non-crystalline In–Ga–Zn oxide with [In]:[Ga]:[Zn] = 2:1:1, In atom (neighbours O at 2.03, 2.12, 2.15, 2.16 and 2.47 Å; nearest metal Ga at 3.10 Å; 2.49 Å from the defect) at an O vacancy (charge +1; the missing O was bonded to 3 In and 1 Zn; nearest metals In at 1.4 Å, In at 2.5 Å, In at 2.6 Å, Zn at 2.6 Å and Zn at 3.6 Å) by LAK on r2SCAN geometries (remark: a learned potential made the glass; it may ionize in a larger cell; this form is never the stable one in HSE06) -> spin-up minus spin-down s-electron count in the atomic PAW sphere 0.014 electrons, n$_p$↑ − n$_p$↓ within the atomic PAW sphere 0.003 electrons, d contribution to the atomic spin moment inside the PAW sphere 0.002 electrons
non-crystalline In–Ga–Zn oxide with [In]:[Ga]:[Zn] = 1:1:4, In atom (neighbours O at 2.02, 2.05 and 2.07 Å; nearest metal Zn at 3.10 Å; 1.91 Å from the defect) with the most spin in its sphere at an O vacancy (charge +1; the missing O was bonded to 1 In and 2 Zn; nearest metals Zn at 1.8 Å, In at 1.9 Å, Zn at 1.9 Å, Zn at 2.9 Å and In at 3.0 Å) by r2SCAN (remark: a learned potential made the glass; this form is never the stable one in HSE06) -> spin-up minus spin-down s-electron count in the atomic PAW sphere 0.039 electrons, n$_p$↑ − n$_p$↓ within the atomic PAW sphere 0.058 electrons, d contribution to the atomic spin moment inside the PAW sphere 0.010 electrons
melt-quenched amorphous InGaZnO$_4$ (quench rate 270 K/ps), O atom (neighbours Zn at 1.90 Å (which has 3 O), Zn at 2.03 Å (4 O), In at 2.15 Å (3 O), Zn at 2.19 Å (5 O); 2.53 Å from the defect) at an O vacancy (charge +1; the missing O was bonded to 1 In and 3 Zn; nearest metals In at 1.6 Å, Zn at 1.9 Å, Zn at 2.3 Å, Zn at 2.4 Å and Ga at 3.6 Å) by HSE06 on r2SCAN geometries (remark: a learned potential made the glass; this form is never the stable one in HSE06) -> spin-up minus spin-down s-electron count in the atomic PAW sphere 0.006 electrons, n$_p$↑ − n$_p$↓ within the atomic PAW sphere 0.081 electrons
non-crystalline In–Ga–Zn oxide with [In]:[Ga]:[Zn] = 1:3:2, In atom (neighbours O at 2.00, 2.13, 2.17, 2.19 and 2.21 Å; nearest metal Ga at 3.05 Å; 5.24 Å from the defect) at an O vacancy holding one H (charge 0; as H on metal; the missing O was bonded to 1 In and 2 Ga; nearest metals Ga at 1.6 Å, Ga at 1.9 Å, In at 2.5 Å, Zn at 3.3 Å and In at 3.5 Å) by r2SCAN (remark: a learned potential made the glass; it may ionize in a larger cell; this form is never the stable one in HSE06) -> spin-up minus spin-down s-electron count in the atomic PAW sphere 0.003 electrons, n$_p$↑ − n$_p$↓ within the atomic PAW sphere 0.000 electrons, d contribution to the atomic spin moment inside the PAW sphere 0.001 electrons
amorphous Ga$_2$O$_3$, Ga atom (neighbours O at 1.82, 1.85, 1.86 and 1.91 Å; nearest metal Ga at 3.01 Å; 4.0 Å from the defect) at an O vacancy holding one H (charge 0; as H on metal; the missing O was bonded to 3 Ga; nearest metals Ga at 1.8 Å, Ga at 2.0 Å, Ga at 2.6 Å, Ga at 2.7 Å and Ga at 3.0 Å) by r2SCAN (remark: a learned potential made the glass; it may ionize in a larger cell; this form is never the stable one in HSE06) -> spin-up minus spin-down s-electron count in the atomic PAW sphere 0.006 electrons, n$_p$↑ − n$_p$↓ within the atomic PAW sphere 0.000 electrons, d contribution to the atomic spin moment inside the PAW sphere 0.000 electrons
amorphous ternary oxide containing gallium and zinc in a mole ratio of 5 to 1, Ga atom (neighbours O at 1.79, 1.84, 1.89 and 1.92 Å; nearest metal Ga at 3.01 Å; 4.45 Å from the defect) at an O vacancy holding one H (charge 0; as H on metal; the missing O was bonded to 3 Ga; nearest metals Ga at 1.7 Å, Ga at 1.8 Å, Ga at 2.4 Å, Ga at 3.4 Å and Ga at 3.7 Å) by r2SCAN (remark: a learned potential made the glass; this form is never the stable one in HSE06) -> spin-up minus spin-down s-electron count in the atomic PAW sphere 0.001 electrons, n$_p$↑ − n$_p$↓ within the atomic PAW sphere 0.002 electrons, d contribution to the atomic spin moment inside the PAW sphere 0.001 electrons
non-crystalline In–Ga–Zn oxide with [In]:[Ga]:[Zn] = 1:1:2, In atom (neighbours O at 2.08, 2.12, 2.12, 2.14 and 2.57 Å; nearest metal Zn at 3.08 Å; 4.21 Å from the defect) at an O vacancy (charge +1; the missing O was bonded to 1 In, 1 Ga and 2 Zn; nearest metals Zn at 1.7 Å, Zn at 2.0 Å, In at 2.3 Å, Ga at 2.9 Å and Ga at 3.7 Å) by LAK on r2SCAN geometries (remark: a learned potential made the glass; this form is never the stable one in HSE06) -> spin-up minus spin-down s-electron count in the atomic PAW sphere 0.002 electrons, n$_p$↑ − n$_p$↓ within the atomic PAW sphere 0.001 electrons, d contribution to the atomic spin moment inside the PAW sphere 0.000 electrons
amorphous ternary oxide containing indium and gallium in a mole ratio of 1 to 5, Ga atom (neighbours O at 1.80, 1.83 and 1.85 Å; nearest metal Ga at 2.89 Å; 2.4 Å from the defect) with the most spin in its sphere at an O vacancy holding one H (charge 0; as H on metal; the missing O was bonded to 3 Ga; nearest metals Ga at 1.8 Å, Ga at 1.8 Å, Ga at 2.4 Å, Ga at 3.4 Å and Ga at 3.5 Å) by r2SCAN (remark: a learned potential made the glass; this form is never the stable one in HSE06) -> spin-up minus spin-down s-electron count in the atomic PAW sphere 0.057 electrons, n$_p$↑ − n$_p$↓ within the atomic PAW sphere 0.094 electrons, d contribution to the atomic spin moment inside the PAW sphere 0.014 electrons
non-crystalline In–Ga–Zn oxide with [In]:[Ga]:[Zn] = 1:2:1, In atom (neighbours O at 2.11, 2.13, 2.17, 2.17, 2.23 and 2.36 Å; nearest metal Zn at 2.92 Å; 5.3 Å from the defect) at an O vacancy (charge +1; the missing O was bonded to 2 In and 1 Ga; nearest metals Ga at 1.9 Å, In at 2.2 Å, In at 2.3 Å, Zn at 2.9 Å and In at 3.7 Å) by HSE06 on r2SCAN geometries (remark: a learned potential made the glass; this form is never the stable one in HSE06) -> spin-up minus spin-down s-electron count in the atomic PAW sphere 0.002 electrons, n$_p$↑ − n$_p$↓ within the atomic PAW sphere 0.002 electrons, d contribution to the atomic spin moment inside the PAW sphere 0.001 electrons
non-crystalline In–Ga–Zn oxide with [In]:[Ga]:[Zn] = 2:1:2, Zn atom (neighbours O at 1.86, 1.90 and 1.97 Å; nearest metal Ga at 2.83 Å; 2.01 Å from the defect) at an O vacancy (charge +1; the missing O was bonded to 1 In, 1 Ga and 1 Zn; nearest metals Ga at 1.7 Å, Zn at 2.0 Å, In at 2.1 Å, In at 3.3 Å and Zn at 3.4 Å) by r2SCAN (remark: a learned potential made the glass; the structure isn't a minimum in HSE06; this form is never the stable one in HSE06) -> spin-up minus spin-down s-electron count in the atomic PAW sphere 0.004 electrons, n$_p$↑ − n$_p$↓ within the atomic PAW sphere 0.026 electrons, d contribution to the atomic spin moment inside the PAW sphere 0.024 electrons
non-crystalline In–Ga–Zn oxide with [In]:[Ga]:[Zn] = 4:2:3, O atom (neighbours Ga at 1.90 Å (which has 4 O), Ga at 1.92 Å (4 O), In at 2.17 Å (3 O); 3.79 Å from the defect) at an O vacancy holding one H (charge 0; as H on metal; the missing O was bonded to 2 In and 1 Zn; nearest metals In at 1.8 Å, Zn at 2.0 Å, In at 2.2 Å, In at 3.5 Å and Ga at 3.5 Å) by HSE06 on r2SCAN geometries (remark: a learned potential made the glass; it may ionize in a larger cell; this form is never the stable one in HSE06) -> spin-up minus spin-down s-electron count in the atomic PAW sphere 0.004 electrons, n$_p$↑ − n$_p$↓ within the atomic PAW sphere 0.039 electrons
amorphous ternary oxide containing gallium and zinc in a mole ratio of 2 to 1, Ga atom (neighbours O at 1.84, 1.88, 1.90 and 1.92 Å; nearest metal Ga at 3.02 Å; 6.54 Å from the defect) at an O vacancy (charge +1; the missing O was bonded to 3 Ga; nearest metals Ga at 1.5 Å, Ga at 2.2 Å, Ga at 2.6 Å, Zn at 3.3 Å and Ga at 3.3 Å) by HSE06 on r2SCAN geometries (remark: a learned potential made the glass; this form is never the stable one in HSE06) -> spin-up minus spin-down s-electron count in the atomic PAW sphere 0.008 electrons, n$_p$↑ − n$_p$↓ within the atomic PAW sphere 0.007 electrons, d contribution to the atomic spin moment inside the PAW sphere 0.001 electrons
non-crystalline In–Ga–Zn oxide with [In]:[Ga]:[Zn] = 2:3:1, O atom (neighbours Ga at 1.87 Å (which has 3 O), Ga at 1.87 Å (4 O), Ga at 1.96 Å (4 O); 3.08 Å from the defect) at an O vacancy (charge +1; the missing O was bonded to 2 In and 2 Ga; nearest metals Ga at 1.8 Å, Ga at 2.1 Å, In at 2.2 Å, In at 2.5 Å and Zn at 3.3 Å) by LAK on r2SCAN geometries (remark: a learned potential made the glass; this form is never the stable one in HSE06) -> spin-up minus spin-down s-electron count in the atomic PAW sphere 0.006 electrons, n$_p$↑ − n$_p$↓ within the atomic PAW sphere 0.038 electrons
amorphous ternary oxide containing indium and gallium in a mole ratio of 2 to 1, In atom (neighbours O at 2.06, 2.08, 2.14, 2.25 and 2.38 Å; nearest metal In at 3.19 Å; 2.09 Å from the defect) at an O vacancy (charge +1; the missing O was bonded to 4 In; nearest metals In at 2.1 Å, In at 2.1 Å, In at 2.4 Å, In at 2.4 Å and Ga at 3.8 Å) by HSE06 on r2SCAN geometries (remark: a learned potential made the glass; it may ionize in a larger cell) -> spin-up minus spin-down s-electron count in the atomic PAW sphere 0.038 electrons, n$_p$↑ − n$_p$↓ within the atomic PAW sphere 0.036 electrons, d contribution to the atomic spin moment inside the PAW sphere 0.013 electrons
amorphous ternary oxide containing indium and zinc in a mole ratio of 1 to 1, In atom (neighbours O at 2.13, 2.14, 2.15, 2.21, 2.23 and 2.40 Å; nearest metal Zn at 3.01 Å; 3.5 Å from the defect) at an O vacancy (charge +1; the missing O was bonded to 3 In; nearest metals In at 1.9 Å, In at 2.1 Å, In at 2.7 Å, Zn at 3.0 Å and Zn at 3.3 Å) by LAK on r2SCAN geometries (remark: a learned potential made the glass; this form is never the stable one in HSE06) -> spin-up minus spin-down s-electron count in the atomic PAW sphere -0.001 electrons, n$_p$↑ − n$_p$↓ within the atomic PAW sphere -0.002 electrons, d contribution to the atomic spin moment inside the PAW sphere 0.000 electrons
amorphous ternary oxide containing gallium and zinc in a mole ratio of 1 to 1, O atom (neighbours Ga at 1.75 Å (which has 3 O), Ga at 1.78 Å (4 O); 3.68 Å from the defect) at an O vacancy holding one H (charge 0; as H on metal; the missing O was bonded to 2 Ga and 2 Zn; nearest metals Zn at 1.9 Å, Ga at 2.1 Å, Ga at 2.1 Å, Zn at 2.3 Å and Zn at 3.2 Å) by HSE06 on r2SCAN geometries (remark: a learned potential made the glass; this form is never the stable one in HSE06) -> spin-up minus spin-down s-electron count in the atomic PAW sphere 0.003 electrons, n$_p$↑ − n$_p$↓ within the atomic PAW sphere 0.132 electrons
amorphous ternary oxide containing gallium and zinc in a mole ratio of 1 to 2, O atom (neighbours Ga at 1.86 Å (which has 4 O), Zn at 1.99 Å (3 O), Zn at 2.00 Å (4 O), Zn at 2.03 Å (3 O); 2.91 Å from the defect) at an O vacancy (charge +1; the missing O was bonded to 4 Zn; nearest metals Zn at 1.8 Å, Zn at 2.2 Å, Zn at 2.2 Å, Zn at 2.5 Å and Zn at 3.3 Å) by HSE06 on r2SCAN geometries (remark: a learned potential made the glass; it may ionize in a larger cell; this form is never the stable one in HSE06) -> spin-up minus spin-down s-electron count in the atomic PAW sphere 0.016 electrons, n$_p$↑ − n$_p$↓ within the atomic PAW sphere 0.035 electrons
non-crystalline In–Ga–Zn oxide with [In]:[Ga]:[Zn] = 1:3:6, Ga atom (neighbours O at 1.83, 1.85 and 1.87 Å; nearest metal Zn at 3.01 Å; 1.8 Å from the defect) with the most spin in its sphere at an O vacancy (charge +1; the missing O was bonded to 1 Ga and 3 Zn; nearest metals Zn at 1.8 Å, Ga at 1.8 Å, Zn at 2.4 Å, Zn at 2.7 Å and Zn at 3.3 Å) by HSE06 on r2SCAN geometries (remark: a learned potential made the glass; this form is never the stable one in HSE06) -> spin-up minus spin-down s-electron count in the atomic PAW sphere 0.077 electrons, n$_p$↑ − n$_p$↓ within the atomic PAW sphere 0.099 electrons, d contribution to the atomic spin moment inside the PAW sphere 0.009 electrons
amorphous In-Zn oxide (In:Zn = 1:2), Zn atom (neighbours O at 1.88, 1.90 and 1.97 Å; H at 1.66 Å; nearest metal Zn at 2.77 Å; 1.66 Å from the defect) at interstitial H (charge 0; as H on metal; nearest metals Zn at 1.7 Å, In at 2.2 Å, Zn at 2.3 Å, Zn at 2.7 Å and In at 3.2 Å) by LAK on r2SCAN geometries (remark: a learned potential made the glass; the structure isn't a minimum in HSE06; this form is never the stable one in HSE06) -> spin-up minus spin-down s-electron count in the atomic PAW sphere -0.012 electrons, n$_p$↑ − n$_p$↓ within the atomic PAW sphere 0.022 electrons, d contribution to the atomic spin moment inside the PAW sphere 0.075 electrons
amorphous In-Ga-Zn oxide (In:Ga:Zn = 2:1:3), In atom (neighbours O at 2.06, 2.09, 2.11, 2.13 and 2.17 Å; nearest metal Ga at 2.86 Å; 4.71 Å from the defect) at an O vacancy holding one H (charge 0; as H on metal; the missing O was bonded to 1 In and 3 Zn; nearest metals Zn at 1.9 Å, Zn at 2.2 Å, In at 2.2 Å, Zn at 2.4 Å and Zn at 3.2 Å) by HSE06 on r2SCAN geometries (remark: a learned potential made the glass; it may ionize in a larger cell; this form is never the stable one in HSE06) -> spin-up minus spin-down s-electron count in the atomic PAW sphere 0.004 electrons, n$_p$↑ − n$_p$↓ within the atomic PAW sphere 0.003 electrons, d contribution to the atomic spin moment inside the PAW sphere 0.001 electrons
amorphous ternary oxide containing indium and gallium in a mole ratio of 1 to 2, O atom (neighbours In at 2.15 Å (which has 6 O), In at 2.17 Å (6 O), In at 2.18 Å (5 O); 3.96 Å from the defect) at an O vacancy holding one H (charge 0; as H on metal; the missing O was bonded to 2 In and 1 Ga; nearest metals Ga at 1.6 Å, In at 2.2 Å, In at 2.7 Å, Ga at 3.1 Å and Ga at 3.4 Å) by HSE06 on r2SCAN geometries (remark: a learned potential made the glass; this form is never the stable one in HSE06) -> spin-up minus spin-down s-electron count in the atomic PAW sphere 0.012 electrons, n$_p$↑ − n$_p$↓ within the atomic PAW sphere 0.055 electrons
non-crystalline In–Ga–Zn oxide with [In]:[Ga]:[Zn] = 1:4:1, In atom (neighbours O at 2.11, 2.11, 2.13, 2.21 and 2.28 Å; nearest metal Ga at 3.08 Å; 5.36 Å from the defect) at an O vacancy (charge +1; the missing O was bonded to 3 Ga; nearest metals Ga at 1.8 Å, Ga at 2.4 Å, Ga at 2.8 Å, Ga at 2.9 Å and Ga at 3.1 Å) by HSE06 on r2SCAN geometries (remark: a learned potential made the glass; this form is never the stable one in HSE06) -> spin-up minus spin-down s-electron count in the atomic PAW sphere 0.001 electrons, n$_p$↑ − n$_p$↓ within the atomic PAW sphere 0.001 electrons, d contribution to the atomic spin moment inside the PAW sphere 0.000 electrons
non-crystalline In–Ga–Zn oxide with [In]:[Ga]:[Zn] = 3:1:1, In atom (neighbours O at 2.07, 2.07, 2.16, 2.19 and 2.37 Å; nearest metal In at 3.32 Å; 2.62 Å from the defect) at an O vacancy (charge +1; the missing O was bonded to 4 In; nearest metals In at 2.1 Å, In at 2.2 Å, In at 2.6 Å, In at 2.6 Å and In at 3.7 Å) by r2SCAN (remark: a learned potential made the glass; the structure isn't a minimum in HSE06; it may ionize in a larger cell; this form is never the stable one in HSE06) -> spin-up minus spin-down s-electron count in the atomic PAW sphere 0.004 electrons, n$_p$↑ − n$_p$↓ within the atomic PAW sphere 0.000 electrons, d contribution to the atomic spin moment inside the PAW sphere 0.001 electrons
amorphous ternary oxide containing indium and zinc in a mole ratio of 5 to 1, H atom (neighbours Zn at 1.70 Å (which has 4 O), In at 2.41 Å (4 O); nearest O at 2.34 and 2.62 Å) at an O vacancy holding two H (charge +1; as two H on metals; the missing O was bonded to 3 In; nearest metals In at 2.1 Å, In at 2.1 Å, In at 2.2 Å, Zn at 3.3 Å and Zn at 3.4 Å) by HSE06 on r2SCAN geometries (remark: a learned potential made the glass; the structure isn't a minimum in HSE06; this form is never the stable one in HSE06) -> spin-up minus spin-down s-electron count in the atomic PAW sphere 0.214 electrons
non-crystalline In–Ga–Zn oxide with [In]:[Ga]:[Zn] = 5:1:6, Zn atom (neighbours O at 1.94, 1.95 and 2.06 Å; nearest metal Zn at 2.85 Å; 1.8 Å from the defect) at an O vacancy (charge +1; the missing O was bonded to 1 In, 1 Ga and 2 Zn; nearest metals Ga at 1.7 Å, Zn at 1.8 Å, Zn at 2.0 Å, In at 2.6 Å and Zn at 3.3 Å) by HSE06 on r2SCAN geometries (remark: a learned potential made the glass; this form is never the stable one in HSE06) -> spin-up minus spin-down s-electron count in the atomic PAW sphere 0.027 electrons, n$_p$↑ − n$_p$↓ within the atomic PAW sphere 0.037 electrons, d contribution to the atomic spin moment inside the PAW sphere 0.009 electrons
amorphous In-Zn oxide (In:Zn = 2:1), In atom (neighbours O at 2.12, 2.14, 2.15 and 2.23 Å; nearest metal Zn at 3.12 Å; 2.04 Å from the defect) with the most spin in its sphere at an O vacancy (charge +1; the missing O was bonded to 2 In and 1 Zn; nearest metals Zn at 2.0 Å, In at 2.0 Å, In at 2.0 Å, In at 3.6 Å and Zn at 3.6 Å) by HSE06 on r2SCAN geometries (remark: a learned potential made the glass; the structure isn't a minimum in HSE06; it may ionize in a larger cell; this form is never the stable one in HSE06) -> spin-up minus spin-down s-electron count in the atomic PAW sphere 0.153 electrons, n$_p$↑ − n$_p$↓ within the atomic PAW sphere 0.088 electrons, d contribution to the atomic spin moment inside the PAW sphere 0.003 electrons
amorphous ternary oxide containing indium and gallium in a mole ratio of 1 to 1, O atom (neighbours Ga at 1.94 Å (which has 5 O), In at 2.10 Å (4 O), In at 2.24 Å (6 O), In at 2.27 Å (6 O); 3.38 Å from the defect) at an O vacancy (charge +1; the missing O was bonded to 1 In and 2 Ga; nearest metals Ga at 1.7 Å, In at 1.9 Å, Ga at 2.5 Å, Ga at 3.3 Å and In at 3.4 Å) by HSE06 on r2SCAN geometries (remark: a learned potential made the glass; this form is never the stable one in HSE06) -> spin-up minus spin-down s-electron count in the atomic PAW sphere 0.003 electrons, n$_p$↑ − n$_p$↓ within the atomic PAW sphere 0.046 electrons
non-crystalline In–Ga–Zn oxide with [In]:[Ga]:[Zn] = 4:1:1, In atom (neighbours O at 2.06, 2.11, 2.16, 2.16 and 2.32 Å; nearest metal In at 3.08 Å; 2.2 Å from the defect) at an O vacancy (charge +1; the missing O was bonded to 3 In and 1 Zn; nearest metals In at 2.2 Å, In at 2.3 Å, Zn at 2.6 Å, In at 2.6 Å and Ga at 3.3 Å) by LAK on r2SCAN geometries (remark: a learned potential made the glass; it may ionize in a larger cell; this form is never the stable one in HSE06) -> spin-up minus spin-down s-electron count in the atomic PAW sphere 0.023 electrons, n$_p$↑ − n$_p$↓ within the atomic PAW sphere 0.019 electrons, d contribution to the atomic spin moment inside the PAW sphere 0.006 electrons
non-crystalline In–Ga–Zn oxide with [In]:[Ga]:[Zn] = 3:1:2, O atom (neighbours Ga at 1.86 Å (which has 4 O), Zn at 2.00 Å (4 O), In at 2.23 Å (5 O); H at 2.20 Å; 2.2 Å from the defect) at interstitial H (charge 0; as H on metal; nearest metals Zn at 1.7 Å, Zn at 1.9 Å, In at 2.7 Å, Ga at 3.1 Å and In at 3.3 Å) by HSE06 on r2SCAN geometries (remark: a learned potential made the glass; the structure isn't a minimum in HSE06; this form is never the stable one in HSE06) -> spin-up minus spin-down s-electron count in the atomic PAW sphere 0.010 electrons, n$_p$↑ − n$_p$↓ within the atomic PAW sphere 0.176 electrons
non-crystalline In–Ga–Zn oxide with [In]:[Ga]:[Zn] = 5:1:3, H atom (neighbours In at 1.84 Å (which has 4 O), In at 1.91 Å (5 O); nearest O at 2.52 and 2.77 Å) at an O vacancy holding one H (charge 0; as H on metal; the missing O was bonded to 2 In, 1 Ga and 1 Zn; nearest metals In at 2.0 Å, In at 2.0 Å, In at 2.6 Å, In at 3.3 Å and Ga at 3.5 Å) by r2SCAN (remark: a learned potential made the glass; the structure isn't a minimum in HSE06; it may ionize in a larger cell; this form is never the stable one in HSE06) -> spin-up minus spin-down s-electron count in the atomic PAW sphere 0.008 electrons